Simulation summary

| Crystal | Space group | Method | Magnetic moment [μB per atom] |
|---|---|---|---|
| hexagonal AgCuGa$_2$O$_4$ | P-6m2 | HSE06 | 0.00 |
| TiSn2O4 | P42/mbc | r2SCAN+rVV10 | 0.00 |
| α-sodium disulfide | P-62m | r2SCAN+rVV10 | 0.00 |
| h-yttrium indium oxide | - | HSE06 | 0.00 |
| trigonal Ba$_2$Sr$_4$NiCoFeMo$_3$O$_{18}$ | P3 | r²SCAN | 0.17 |
| triclinic AuV$_2$O$_6$ | P-1 | r2SCAN+U | 0.00 |
| hexagonal niobium pentoxide (Nb$_2$O$_5$) | P6$_4$ | r²SCAN | 0.00 |
| orthorhombic titanium orthosilicate (TiSiO$_4$) | Cmmm | r2SCAN+rVV10 | 0.00 |
| CuBe2BS4 | Pmn21 | r²SCAN | 0.00 |
| tetragonal Hf$_2$Ge$_2$SbTe | P4mm | r²SCAN | 0.00 |
| triclinic Ba$_{13}$Nb$_{14}$O$_{42}$ | P-1 | r²SCAN | 0.00 |
| triclinic NaLu$_4$Si$_8$PON$_{16}$ | P1 | r²SCAN | 0.00 |
| L12 NiAu3 | Pm-3m | r²SCAN | 0.00 |
| trigonal Mg$_3$Be$_4$Te$_7$ | P3m1 | r2SCAN+rVV10 | 0.00 |
| Na2Ti4O9 | P-3c1 | r2SCAN+rVV10 | 0.00 |
| trigonal Cu$_2$TiTe$_4$ | P-3m1 | vdW-DF-cx | 0.00 |